Calculated properties

TiTa2Nb2 (C2/m, #12), face: (4 0 -1) / r²SCAN / surface energy γ of the (40−1) face with its energetically favored termination 2.15 J/m^2 / WF of the (40−1) termination with the lowest surface energy 4.56 eV